Computed values

Calculations on a sheet of ReSSe (on the lattice of WSSe) with DFT (PBE) (remark: doubtful) yield a work function Φ of 4.32 eV. Calculations on a two-dimensional (2D) nanosheet of Sn2Cd2S3Te (cell parameters taken from Sn2Ge2S3Te) with rev-vdW-DF2 (remark: doubtful) yield a work function Φ of 4.53 eV. Calculations on a two-dimensional (2D) nanosheet of PdTa2Se5 with r2SCAN meta-GGA yield a work function Φ of 5.15 eV. With MS2, we obtain for a sheet of HfSTe (remark: doubtful) a work function Φ of 4.70 eV. Calculations on a two-dimensional (2D) nanosheet of Mo2ReS5Se with DFT-LDA (remark: doubtful) yield a work function Φ of 4.16 eV. With MS2, we obtain for a sheet of Ga2SeTe2 (remark: doubtful) a work function Φ of 5.10 eV. Calculations on a two-dimensional (2D) nanosheet of PdTa2S4Se2 with DFT (PBEsol) yield a work function Φ of 5.57 eV. With DFT (PBE), we obtain for a two-dimensional (2D) nanosheet of VW2S5Se (cell parameters taken from NbW2S5Se) (remark: doubtful) a work function Φ of 5.58 eV. With DFT (PBEsol), we obtain for a two-dimensional (2D) nanosheet of TaWS4 a work function Φ of 5.88 eV. Calculations on a two-dimensional (2D) nanosheet of VAsCl with r2SCAN meta-GGA (remark: doubtful) yield a work function Φ of 3.87 eV. Calculations on a two-dimensional (2D) nanosheet of ZrTiSe4 (strained +1% along both in-plane axes) with DFT (PBE) yield a work function Φ of 5.31 eV. Calculations on a sheet of WPtTe4 with MS2 yield a work function Φ of 4.27 eV. Calculations on a two-dimensional (2D) nanosheet of CuCdAsBr with DFT (PBE) yield a work function Φ of 4.94 eV. With DFT-LDA, we obtain for a two-dimensional (2D) nanosheet of HfVS4 (uniaxial ΔL/L0 = +1.6% along the in-plane direction orthogonal to a shortest lattice vector) a work function Φ of 5.96 eV. Calculations on a two-dimensional (2D) nanosheet of LaZrBr2 (strained +3.6% along both in-plane axes) with DFT (PBEsol) (remark: doubtful) yield a work function Φ of 4.31 eV. With PW91, we obtain for a sheet of PdTaNbS6 a work function Φ of 5.52 eV. Calculations on a two-dimensional (2D) nanosheet of AlGaCuS4 with r2SCAN meta-GGA (remark: doubtful) yield a work function Φ of 6.82 eV. Calculations on a sheet of TaS2 with DFT (PBE) yield a work function Φ of 5.89 eV. Calculations on a two-dimensional (2D) nanosheet of LuNbSe4 (uniaxial ΔL/L0 = +1.5% along the in-plane direction orthogonal to a shortest lattice vector) with DFT (PBEsol) yield a work function Φ of 5.71 eV. With DFT (PBE), we obtain for a sheet of TiSSe a work function Φ of 5.48 eV. Calculations on a two-dimensional (2D) nanosheet of TaMoS2Se2 with DFT (PBEsol) (remark: doubtful) yield a work function Φ of 5.61 eV. With DFT (PBE), we obtain for a two-dimensional (2D) nanosheet of VAsBr (strained +1% along both in-plane axes) (remark: doubtful) a work function Φ of 3.97 eV. Calculations on a two-dimensional (2D) nanosheet of Sn3WS4Se4 (cell parameters taken from Mo3WS4Se4) with DFT (PBE) (remark: doubtful) yield a work function Φ of 4.65 eV. Calculations on a two-dimensional (2D) nanosheet of vanadium diselenide (strained +1% along both in-plane axes) with r2SCAN meta-GGA (remark: not the ground state; doubtful) yield a work function Φ of 5.44 eV. Calculations on a two-dimensional (2D) nanosheet of V3Se4S2 (cell parameters taken from Sn3Se4S2) with r2SCAN meta-GGA yield a work function Φ of 5.82 eV. Calculations on a two-dimensional (2D) nanosheet of molybdenum diselenide with DFT (PBE) yield a work function Φ of 4.52 eV. With DFT (PBEsol), we obtain for a sheet of Hf3VSSe7 a work function Φ of 5.52 eV. With DFT (PBE), we obtain for a sheet of NbMoO4 (+2.4% biaxial strain in its plane) a work function Φ of 7.71 eV. With rev-vdW-DF2, we obtain for a two-dimensional (2D) nanosheet of GeSb2Se4 (strained +1.2% along both in-plane axes) (remark: doubtful) a work function Φ of 5.87 eV. Calculations on a two-dimensional (2D) nanosheet of carbon with DFT (PBE) (remark: doubtful) yield a work function Φ of 4.24 eV. With DFT (PBEsol), we obtain for a two-dimensional (2D) nanosheet of HfMoZr2Te8 a work function Φ of 4.83 eV. Calculations on a two-dimensional (2D) nanosheet of Fe2AsCl with DFT (PBE) (remark: doubtful) yield a work function Φ of 5.23 eV.